First-principles data

| compound | functional | height of the lowest X or L valley [eV] |
|---|---|---|
| Ga3InAs2Sb2 system at a strain level of +2 percent | HSE with spin-orbit coupling, exact exchange interpolated by composition | 0.220 |
| InSb system at a strain level of −2 percent | HSE with spin-orbit coupling, exact exchange interpolated by composition | 0.604 |
| AlIn3Sb4 system at a strain level of +1 percent | HSE with spin-orbit coupling, exact exchange interpolated by composition | 0.398 |
| InAs system at a strain level of −1.5 percent | HSE with spin-orbit coupling, exact exchange interpolated by composition | 1.12 |
| Ga4As3Sb as modeled | HSE with spin-orbit coupling, exact exchange interpolated by composition | 0.409 |
| Ga3InAs4 system at a strain level of +1.1 percent | HSE with spin-orbit coupling, exact exchange interpolated by composition | 0.580 |
| Ga2AsSb system at a strain level of +1.7 percent | HSE with spin-orbit coupling, exact exchange interpolated by composition | 0.181 |